perovskite SrTiO3 with 4 Ba for Sr in 8 formula units (one quasi-random cell, (001) film at +1% biaxial strain, space group Ama2, pseudocubic axes a ≤ b) was studied in r2SCAN+rVV10 (remark: not checked against measurements; for one orientation of the dopants; the cell is polar, so this may be a frozen ferroelectric's response; omits the quantum motion that keeps real SrTiO3 non-polar; includes local shifts around the defects), where its ionic polarization from formal charges equals 21.8 μC/cm². Within DFT-LDA, rutile TiO$_2$ with 1 Ti replaced by Be and 1 oxygen vacancy in a supercell of 8 formula units (lowest in energy of the arrangements tried, relaxed to σ$_{ij}$ = 0, P1 space group, indexed on the ideal rutile cell with a ≤ b) (remark: not checked against measurements; the cell is polar, so this may be a frozen ferroelectric's response; undoped rutile TiO2 comes out much too soft; includes local shifts around the defects) is found to have an ionic polarization from formal charges of 21.5 μC/cm². a perovskite BaTiO$_3$ supercell of 8 formula units with 2 Ti replaced by Ga and 1 O removed (zero-stress geometry in P4mm, lowest-energy atomic arrangement found, axes chosen so that a$_{pc}$ ≤ b$_{pc}$ ≤ c$_{pc}$) was studied in DFT-LDA (remark: not checked against measurements; the cell is polar, so this may be a frozen ferroelectric's response; includes local shifts around the defects), where its ionic polarization from formal charges equals 12.6 μC/cm². rutile TiO2 with 1 Ca for Ti and 2 F for O in 8 formula units (lowest arrangement found, stress-free, space group P1, the ideal rutile cell's axes a ≤ b) was studied in DFT (PBEsol) (remark: not checked against measurements; the cell is polar, so this may be a frozen ferroelectric's response; undoped rutile TiO2 comes out much too soft; includes local shifts around the defects), where its ionic polarization from formal charges equals 15.8 μC/cm². Within DFT (PBEsol), the perovskite polymorph of SrTiO$_3$ ((110) film at -2% biaxial strain, space group Imm2, pseudocubic axes a ≤ b) (remark: not checked against measurements; functionals disagree on whether it's polar; the cell is polar, so this may be a frozen ferroelectric's response; omits the quantum motion that keeps real SrTiO3 non-polar) is found to have an ionic polarization from formal charges of 7.0 μC/cm². Within DFT-LDA, a perovskite cell of 8 SrTiO$_3$ units with 4 of its strontium atoms replaced by calcium ((111)-oriented film, 0% biaxial epitaxial strain, one SQS supercell, P1 symmetry, a$_{pc}$ ≤ b$_{pc}$ ≤ c$_{pc}$) (remark: not checked against measurements; the perovskite cell's tilts and polarity may come from its cation order; the cell is polar, so this may be a frozen ferroelectric's response; omits the quantum motion that keeps real SrTiO3 non-polar; includes local shifts around the defects) is found to have an ionic polarization from formal charges of 25.0 μC/cm². Within DFT (PBEsol), the Ruddlesden–Popper (RP) compound Sr$_5$Ti$_4$O$_{13}$ (stress-free, space group Ccc2, the ideal Ruddlesden-Popper cell's axes a ≤ b) (remark: not checked against measurements; functionals disagree on whether it's polar; the soft mode is very sensitive to the pseudopotentials; the cell is polar, so this may be a frozen ferroelectric's response) is found to have an ionic polarization from formal charges of 2.7 μC/cm². rutile-structured TiO$_2$ with 2 indium substituted for titanium and 2 interstitially incorporated lithium per 8 formula units (lowest in energy of the arrangements tried, relaxed to σ$_{ij}$ = 0, C2 space group, indexed on the ideal rutile cell with a ≤ b) was studied in r2SCAN+rVV10 (remark: not checked against measurements; the cell is polar, so this may be a frozen ferroelectric's response; undoped rutile TiO2 comes out much too soft; includes local shifts around the defects), where its ionic polarization from formal charges equals 8.8 μC/cm². Within r2SCAN+rVV10, a perovskite cell of 4 SrTiO$_3$ units with 1 of its titanium atoms replaced by hafnium ((001) film, -3% epitaxial strain, P4 structure, pseudocubic cell with a ≤ b) (remark: not checked against measurements; for one orientation of the dopants; the cell is polar, so this may be a frozen ferroelectric's response; omits the quantum motion that keeps real SrTiO3 non-polar; includes local shifts around the defects) is found to have an ionic polarization from formal charges of 13.1 μC/cm². Within r2SCAN+rVV10, a perovskite cell of 8 SrTiO$_3$ units with 6 of its titanium atoms replaced by zirconium (P21, one SQS, σ$_{ij}$ = 0, pseudocubic frame with a ≤ b ≤ c) (remark: not checked against measurements; the cell is polar, so this may be a frozen ferroelectric's response; omits the quantum motion that keeps real SrTiO3 non-polar; includes local shifts around the defects) is found to have an ionic polarization from formal charges of 6.2 μC/cm². Within DFT-LDA, TiO$_2$ (rutile) ((110) film clamped to the lattice of RuO2, space group Cmm2, the ideal rutile cell's axes a ≤ b) (remark: not checked against measurements; the cell is polar, so this may be a frozen ferroelectric's response; undoped rutile TiO2 comes out much too soft) is found to have an ionic polarization from formal charges of 29.3 μC/cm². rutile TiO$_2$ with 2 Ti replaced by Ga and 1 oxygen vacancy in a supercell of 8 formula units (lowest-energy configuration found, (110) film under -2% biaxial strain, space group Cm, ideal rutile axes with a ≤ b) was studied in DFT (PBEsol) (remark: not checked against measurements; for one orientation of the dopants; the cell is polar, so this may be a frozen ferroelectric's response; undoped rutile TiO2 comes out much too soft; includes local shifts around the defects), where its ionic polarization from formal charges equals 14.1 μC/cm². Within DFT (PBEsol), a perovskite cell of 4 SrTiO$_3$ units with 3 of its strontium atoms replaced by barium (lowest arrangement found, (110) film at 0% biaxial strain, space group Pm, pseudocubic axes a ≤ b) (remark: not checked against measurements; for one orientation of the dopants; the cell is polar, so this may be a frozen ferroelectric's response; omits the quantum motion that keeps real SrTiO3 non-polar; includes local shifts around the defects) is found to have an ionic polarization from formal charges of 21.2 μC/cm². TiO$_2$ (rutile) ((110) film strained 50% of the way to the lattice of IrO2, space group Cmm2, the ideal rutile cell's axes a ≤ b) was studied in DFT-LDA (remark: not checked against measurements; the cell is polar, so this may be a frozen ferroelectric's response; undoped rutile TiO2 comes out much too soft), where its ionic polarization from formal charges equals 21.1 μC/cm². Within DFT (PBEsol), a (111) superlattice of perovskite SrTiO3 and LaScO3 (3 and 1 cation planes in turn, stress-free, space group P1, pseudocubic axes a ≤ b ≤ c) (remark: not checked against measurements; the cell is polar, so this may be a frozen ferroelectric's response; omits the quantum motion that keeps real SrTiO3 non-polar) is found to have an ionic polarization from formal charges of 8.8 μC/cm². a (111)-oriented SrTiO$_3$/CaZrO$_3$ perovskite superlattice (1 and 1 cation planes in turn, stress-free, space group Pc, pseudocubic axes a ≤ b ≤ c) was studied in DFT-LDA (remark: not checked against measurements; the cell is polar, so this may be a frozen ferroelectric's response; omits the quantum motion that keeps real SrTiO3 non-polar), where its ionic polarization from formal charges equals 3.1 μC/cm². a perovskite cell of 8 BaTiO$_3$ units with 2 of its titanium atoms replaced by tin (Cm structure, one quasi-random supercell, no external stress, pseudo-cubic axes a, b, c from shortest to longest) was studied in DFT (PBEsol) (remark: not checked against measurements; the cell is polar, so this may be a frozen ferroelectric's response; includes local shifts around the defects), where its ionic polarization from formal charges equals 18.4 μC/cm². rutile TiO2 with 2 Al for Ti and 1 O vacancy in 16 formula units (lowest arrangement found, (110) film at +2% biaxial strain, space group Cm, the ideal rutile cell's axes a ≤ b) was studied in DFT-LDA (remark: not checked against measurements; the rutile cell can't hold a distortion that may lower it; for one orientation of the dopants; the cell is polar, so this may be a frozen ferroelectric's response; undoped rutile TiO2 comes out much too soft; includes local shifts around the defects), where its ionic polarization from formal charges equals 12.6 μC/cm². rutile-structured TiO$_2$ with 1 aluminum substituted for titanium and 1 interstitially incorporated hydrogen per 8 formula units (lowest-energy ordering identified, epitaxial (001) film strained biaxially by +2%, P1, parent rutile axes with a ≤ b) was studied in DFT (PBEsol) (remark: not checked against measurements; the cell is polar, so this may be a frozen ferroelectric's response; undoped rutile TiO2 comes out much too soft; includes local shifts around the defects), where its ionic polarization from formal charges equals 15.6 μC/cm². Within DFT (PBEsol), a perovskite cell of 8 BaTiO$_3$ units with 5 of its barium atoms replaced by calcium (orthorhombic Pmm2, single special quasirandom structure, stress-free, pseudocubic axes a ≤ b ≤ c) (remark: not checked against measurements; the perovskite cell's tilts and polarity may come from its cation order; the cell is polar, so this may be a frozen ferroelectric's response; includes local shifts around the defects) is found to have an ionic polarization from formal charges of 37.2 μC/cm². Within DFT-LDA, rutile TiO$_2$ with 1 Ti replaced by Mg and 1 oxygen vacancy in a supercell of 8 formula units (lowest-energy configuration found, (001) film under -2% biaxial strain, space group Cm, ideal rutile axes with a ≤ b) (remark: not checked against measurements; the cell is polar, so this may be a frozen ferroelectric's response; undoped rutile TiO2 comes out much too soft; includes local shifts around the defects) is found to have an ionic polarization from formal charges of 15.9 μC/cm². Within DFT-LDA, rutile TiO$_2$ with 2 Ti replaced by Al and 1 oxygen vacancy in a supercell of 16 formula units (lowest arrangement found, (101) film clamped to the lattice of IrO2, space group Cm, the ideal rutile cell's axes) (remark: not checked against measurements; the rutile cell can't hold a distortion that may lower it; functionals give different space groups; for one orientation of the dopants; the cell is polar, so this may be a frozen ferroelectric's response; undoped rutile TiO2 comes out much too soft; includes local shifts around the defects) is found to have an ionic polarization from formal charges of 7.9 μC/cm². Within DFT (PBEsol), rutile TiO2 with 1 Sn for Ti in 8 formula units ((101) film clamped to the lattice of RuO2, space group P1, the ideal rutile cell's axes) (remark: not checked against measurements; functionals disagree on whether it's polar; for one orientation of the dopants; the cell is polar, so this may be a frozen ferroelectric's response; undoped rutile TiO2 comes out much too soft; includes local shifts around the defects) is found to have an ionic polarization from formal charges of 6.7 μC/cm². a rutile-type TiO$_2$–HfO$_2$ superlattice with (001) interfaces (3/3 periodicity in cation planes, stress-free lattice of Amm2 symmetry, a ≤ b taken along the ideal rutile axes) was studied in DFT-LDA (remark: not checked against measurements; functionals give different space groups; the cell is polar, so this may be a frozen ferroelectric's response; undoped rutile TiO2 comes out much too soft), where its ionic polarization from formal charges equals 5.3 μC/cm². Within DFT-LDA, TiO$_2$ (rutile) ((100) film strained 25% of the way to the lattice of SnO2, space group Pnn2, the ideal rutile cell's axes) (remark: not checked against measurements; functionals disagree on how polar it is; the cell is polar, so this may be a frozen ferroelectric's response; undoped rutile TiO2 comes out much too soft) is found to have an ionic polarization from formal charges of 10.5 μC/cm². the Ruddlesden–Popper (RP) compound Sr$_3$Ti$_2$O$_7$ ((001) film clamped to the lattice of SrMoO3, space group Fmm2, the ideal Ruddlesden-Popper cell's axes a ≤ b) was studied in r2SCAN+rVV10 (remark: not checked against measurements; functionals give different space groups; the cell is polar, so this may be a frozen ferroelectric's response), where its ionic polarization from formal charges equals 11.3 μC/cm². Within r2SCAN+rVV10, perovskite BaTiO3 ((001) film at +2% biaxial strain, space group Amm2, pseudocubic axes a ≤ b) (remark: not checked against measurements; the cell is polar, so this may be a frozen ferroelectric's response) is found to have an ionic polarization from formal charges of 28.6 μC/cm². Within DFT-LDA, rutile-structured TiO$_2$ with 2 scandium substituted for titanium and 2 interstitially incorporated lithium per 8 formula units (lowest in energy of the arrangements tried, relaxed to σ$_{ij}$ = 0, C2 space group, indexed on the ideal rutile cell with a ≤ b) (remark: not checked against measurements; the cell is polar, so this may be a frozen ferroelectric's response; undoped rutile TiO2 comes out much too soft; includes local shifts around the defects) is found to have an ionic polarization from formal charges of 12.3 μC/cm². hafnium-alloyed rutile TiO$_2$ containing 1 Hf in place of Ti per 8 formula units (pseudomorphic (110) film on SnO$_2$, Cm symmetry, referred to the ideal rutile axes with a ≤ b) was studied in DFT-LDA (remark: not checked against measurements; functionals give different space groups; for one orientation of the dopants; the cell is polar, so this may be a frozen ferroelectric's response; undoped rutile TiO2 comes out much too soft; includes local shifts around the defects), where its ionic polarization from formal charges equals 28.4 μC/cm². Within r2SCAN+rVV10, perovskite-phase CaTiO$_3$ with Ta occupying 1 of the Ti sites and N occupying 1 of the O sites in 8 formula units (lowest-energy config. found, stress = 0, SG P1, pseudocubic a ≤ b ≤ c) (remark: not checked against measurements; functionals disagree on how polar it is; the cell is polar, so this may be a frozen ferroelectric's response; includes local shifts around the defects) is found to have an ionic polarization from formal charges of 6.4 μC/cm². Within DFT (PBEsol), a rutile-type TiO$_2$–SnO$_2$ superlattice with (100) interfaces (5/1 cation-plane sequence, zero-stress P2 structure, undistorted rutile reference frame) (remark: not checked against measurements; the rutile cell can't hold a distortion that may lower it; functionals disagree on whether it's polar; the cell is polar, so this may be a frozen ferroelectric's response; undoped rutile TiO2 comes out much too soft) is found to have an ionic polarization from formal charges of 13.6 μC/cm². (Zn, Ta) co-doped rutile TiO$_2$ with 1 Zn and 2 Ta on Ti sites in 8 formula units (lowest arrangement found, stress-free, space group Immm, the ideal rutile cell's axes a ≤ b) was studied in DFT-LDA (remark: not checked against measurements; functionals disagree on whether it's polar; undoped rutile TiO2 comes out much too soft; includes local shifts around the defects), where its ionic polarization from formal charges equals 0.0 μC/cm².